{"compound": "clean copper (111) surface", "system": "reaction BuCN → C5H8N* + H* (by C-H scission; BuCN = pentanenitrile), 0.88 nm² cell", "method": "r2SCAN+rVV10", "Bader charge of the reacting Cu atom at the transition state [e]": 0.11, "Bader charge of the reacting C atom at the transition state [e]": 0.05, "Bader charge of the reacting H atom at the transition state [e]": -0.16}